Calculated properties

Calculations on the reaction Mo(CH2CHCHCH2)3(g) + 3 CH3CH2OH(g) → Mo(s) + 3 CH3CHO(g) + 6 C2H4(g) with ωB97M-V with measured sublimation enthalpies (remark: this method missed its lab check) yield a reaction enthalpy at 298 K of 1.21 eV. Calculations on the reaction NiCp2(g) + 3 SiH2Cl2(g) → NiSi(s) + 2 SiCl2(g) + 5 C2H2(g) + 2 H2(g) + 2 HCl(g) with ωB97M(2) with measured sublimation enthalpies and rev-vdW-DF2's formation energy of the solid (remark: the same calculation in ωB97M-V missed its lab check) yield a reaction enthalpy at 298 K of 12.95 eV. Calculations on the reaction Ni(tmeda)Cl2(g) + 5/2 AlH(CH3)2(g) → NiAl(s) + 5/6 Al(CH3)3(g) + 2/3 AlCl3(g) + tmeda(g) + 5/2 CH4(g) (tmeda: tetramethylethylenediamine) with CCSD(T) with measured sublimation enthalpies and rev-vdW-DF2's formation energy of the solid yield a reaction enthalpy at 298 K of -4.48 eV. Calculations on the reaction Ru(CH3)Cp(CO)2(g) + 3 N2H4(g) → Ru(s) + 6 HCN(g) + 2 CO(g) + 7 H2(g) with CCSD(T) with measured sublimation enthalpies yield a reaction enthalpy at 298 K of 4.92 eV. Calculations on the reaction Ir(cod)Cp(g) + 1/4 CH3OH(g) → Ir(s) + cod(g) + CpH(g) + 1/4 CO(g) (cod: 1,5-cyclooctadiene) with ωB97M(2) with measured sublimation enthalpies (remark: the same calculation in ωB97M-V missed its lab check) yield a reaction enthalpy at 298 K of 1.27 eV. Calculations on the reaction 3 Al(CH3CH(CH2)CH3)3(g) + 4 Ti(CH3)Cl3(g) → Al3Ti(s) + 3 TiCl4(g) + 5/2 CH3CH(CH3)CH3(g) + 13/2 CH3C(CH2)CH3(g) + 4 CH4(g) with ωB97M-V with measured sublimation enthalpies and rev-vdW-DF2's formation energy of the solid (remark: this method missed its lab check) yield a reaction enthalpy at 298 K of -1.09 eV. Calculations on the reaction TiBr4(g) + 2 Si2H6(g) → TiSi2(s) + 2 SiBr2(g) + 6 H2(g) with ωB97M(2) with measured sublimation enthalpies and rev-vdW-DF2's formation energy of the solid (remark: the same calculation in ωB97M-V missed its lab check) yield a reaction enthalpy at 298 K of 1.83 eV. With ωB97M-V with measured sublimation enthalpies and rev-vdW-DF2's formation energy of the solid, we obtain for the reaction Pt(acac)2(g) + SiH3N(CH3)2(g) → PtSi(s) + 2 CH3C(O)CHCCH2(g) + CH3NCH2(g) + H2(g) + 2 H2O(g) (acac: acetylacetonate) (remark: this method missed its lab check) a reaction enthalpy at 298 K of 1.46 eV. With ωB97M(2) with measured sublimation enthalpies and rev-vdW-DF2's formation energy of the solid, we obtain for the reaction of gaseous MoF6 with 7/4 Si2H6(g) to give solid MoSi2, 3/2 SiF4(g) and 21/4 H2(g) (remark: the same calculation in ωB97M-V missed its lab check) a reaction enthalpy at 298 K of -10.36 eV. Calculations on the reaction Ru(acac)2(CO)2(g) + 4 [AlH(CH3)2]2(g) → RuAl6(s) + 2 Al(acac)(CH3)2(g) + 2 CO(g) + 4 H2(g) + 12 CH3(g) (acac: acetylacetonate) with ωB97M(2) with measured sublimation enthalpies and rev-vdW-DF2's formation energy of the solid (remark: the same calculation in ωB97M-V missed its lab check) yield a reaction enthalpy at 298 K of 18.64 eV. With CCSD(T) with measured sublimation enthalpies, we obtain for the reaction Rh(C2H4)2Cp(g) + 5/4 CH3CH2OH(g) → Rh(s) + 5/4 CH2CO(g) + 9/2 C2H4(g) a reaction enthalpy at 298 K of 2.61 eV. Calculations on the reaction Ta((CH3)3CN)(N(CH3)2)3(g) + 2 SiH4(g) → TaSi2(s) + CH3C(CH2)CH3(g) + 2 CH3NCH2(g) + 2 HCN(g) + 15/2 H2(g) with ωB97M(2) with measured sublimation enthalpies and rev-vdW-DF2's formation energy of the solid (remark: the same calculation in ωB97M-V missed its lab check) yield a reaction enthalpy at 298 K of 5.55 eV. With CCSD(T) with measured sublimation enthalpies and rev-vdW-DF2's formation energy of the solid, we obtain for the reaction Ru(acac)2(CO)2(g) + SiH3N(CH3)2(g) → RuSi(s) + 4/5 CH2CCCCH2(g) + CH3NCH2(g) + 2 CH3CHO(g) + 4 CO(g) + 17/5 H2(g) (acac: acetylacetonate) a reaction enthalpy at 298 K of 6.82 eV. With ωB97M(2) with measured sublimation enthalpies and rev-vdW-DF2's formation energy of the solid, we obtain for the reaction IrH(PF3)4(g) + Al(CH3)3(g) → IrAl(s) + 4 PF3(g) + C2H6(g) + CH4(g) (remark: the same calculation in ωB97M-V missed its lab check) a reaction enthalpy at 298 K of 0.19 eV. Calculations on the reaction Ni(dmap)2(g) + 2 SiH4(g) → NiSi2(s) + 2 CH3CHCHN(CH3)CH3(g) + 3 H2(g) + 2 H2O(g) (dmap: 1-dimethylamino-2-propoxide) with CCSD(T) with measured sublimation enthalpies and rev-vdW-DF2's formation energy of the solid yield a reaction enthalpy at 298 K of -0.87 eV. Calculations on the reaction ScCp2Cl(g) + 4 Al(C2H5)3(g) → Al3Sc(s) + AlCl(g) + 2 CpH(g) + 12 C2H4(g) + 5 H2(g) with ωB97M-V with measured sublimation enthalpies and rev-vdW-DF2's formation energy of the solid (remark: this method missed its lab check) yield a reaction enthalpy at 298 K of 12.94 eV. Calculations on the reaction WOF4(g) + 5/3 Si3H8(g) → WSi2(s) + 2 SiF2(g) + SiO(g) + 20/3 H2(g) with ωB97M-V with measured sublimation enthalpies and rev-vdW-DF2's formation energy of the solid (remark: this method missed its lab check) yield a reaction enthalpy at 298 K of -1.70 eV. With ωB97M-V with measured sublimation enthalpies and rev-vdW-DF2's formation energy of the solid, we obtain for the reaction 2 Ru(Me-amd)2(CO)2(g) + 3 SiH2I2(g) → Ru2Si3(s) + 4 CH3NCCH2(g) + 4 HCN(g) + 4 CO(g) + 9 H2(g) + 3 I2(g) (Me-amd: N,N'-dimethylacetamidinate) (remark: this method missed its lab check) a reaction enthalpy at 298 K of 14.57 eV. Calculations on the reaction RhCp(CO)2(g) + 17/14 Al(CH3)3(g) + 1/2 H2(g) → RhAl(s) + 3/14 Al(CH3)2Cp(g) + CpH(g) + 2 CO(g) + 15/7 CH4(g) with ωB97M-V with measured sublimation enthalpies and rev-vdW-DF2's formation energy of the solid (remark: this method missed its lab check) yield a reaction enthalpy at 298 K of -2.54 eV. With ωB97M(2) with measured sublimation enthalpies and rev-vdW-DF2's formation energy of the solid, we obtain for the reaction TiCl4(g) + 7/2 [AlH(CH3)2]2(g) → TiAl2(s) + 4 Al(CH3)2Cl(g) + AlH2(CH3)(g) + 5 CH4(g) (remark: the same calculation in ωB97M-V missed its lab check) a reaction enthalpy at 298 K of -1.89 eV. With ωB97M(2) with measured sublimation enthalpies and rev-vdW-DF2's formation energy of the solid, we obtain for the reaction CoH(PF3)4(g) + 2 SiH2I2(g) → CoSi(s) + SiI4(g) + 4 PF3(g) + 5/2 H2(g) (remark: the same calculation in ωB97M-V missed its lab check) a reaction enthalpy at 298 K of 2.70 eV. With CCSD(T) with measured sublimation enthalpies and rev-vdW-DF2's formation energy of the solid, we obtain for the reaction of gaseous NbBr5 with 13/4 SiH2Cl2(g) to give solid NbSi2, 5/4 SiBr4(g) and 13/2 HCl(g) a reaction enthalpy at 298 K of 1.89 eV.